DFT results

crystal & symmetry & method & bulk modulus [GPa] \\
\hline
MoCrRh$_{6}$ & P4/mmm, no. 123 & r2SCAN meta-GGA & 262 \\
LaRh$_{2}$Ga$_{2}$ & I4/mmm, no. 139 & r2SCAN meta-GGA & 109 \\
BaZnOS & P3m1, no. 156 & r2SCAN meta-GGA & 63 \\
C$_{6}$H$_{3}$B$_{3}$F$_{9}$K$_{3}$ & P$\bar{1}$, no. 2 & r²SCAN+rVV10 & 22 \\
Sc$_{4}$Ga$_{3}$Sn & Pmm2, no. 25 & r2SCAN meta-GGA & 81 \\
CuZn$_{2}$TeO$_{6}$ & P2$_{1}$/c, no. 14 & r2SCAN meta-GGA & 142 \\
Ir$_{4}$Cu$_{2}$B$_{3}$ & Amm2, no. 38 & r2SCAN meta-GGA & 267 \\
La9Sn3N2 & P-3m1 & r2SCAN meta-GGA & 54 \\
BI$_{3}$ & P6$_{3}$/m, no. 176 & r²SCAN+rVV10 & 8 \\
Sc$_{5}$Ga$_{2}$Sn & I4/mcm, no. 140 & r2SCAN meta-GGA & 76 \\
SrMg4Si3 & P4/mmm & r2SCAN meta-GGA & 57 \\
SrMgAu$_{2}$In & I$\bar{4}$m2, no. 119 & r2SCAN meta-GGA & 63 \\